Simulation summary

Compound & Symmetry & System & Functional & Remark & Result & lab value \\
\hline
InRh4Sr2As3 & P-4m2 & neutral Rh vacancy (VRh) (site 1 of 3), 30-atom cell, chemical potentials of the pure elements & PET-OMat-S (machine-learned potential) & - & E_f 1.14 eV & - \\
MnLiNaBr4 & I-4 & - & PBEsol+DMFT & - & max. long-lived d moment (PM state) 4.857 Bohr magnetons; largest unscreened (instantaneous) d-shell local moment 4.871 Bohr magnetons & - \\
LuLi2KSb2 & P-3m1 & - & r2SCAN meta-GGA & - & E_f -0.88 eV atom⁻¹ & - \\
Sn2Ni2ScLa & C2/m & neutral C at an interstitial site (C_i), supercell of 24 atoms & rev-vdW-DF2 & - & N(E) within ~0.4 eV of E_F 0.616 states/eV per atom & - \\
tetragonal CuSrO2 & - & Ce substituting for Sr (CeSr), 1 out of 8 & MGGAC & doubtful & N(E) within ~0.4 eV of E_F 0.278 states/eV per atom & - \\
rock-salt AgCl & Fm-3m & (001) surface, 16.3 Å film & TPSS & - & E_vac − E_VBM 5.42 eV & AgCl (Fm-3m): ionisation energy 7.55 eV (UPS) \\
AlIn3P2Sb2 & Pm & Sn substituting for P (SnP) (next to 1 Al and 3 In), 1 out of 8 & DFT (PBEsol) & - & N(E) within ~0.4 eV of E_F 0.163 states/eV per atom & - \\
chromium(III) selenide & P-31c & Pt substituting for Cr (PtCr) (site 2 of 3), 1 out of 16 & PET-OMat-S (machine-learned potential) & - & substitution energy E_sub 1.18 eV & - \\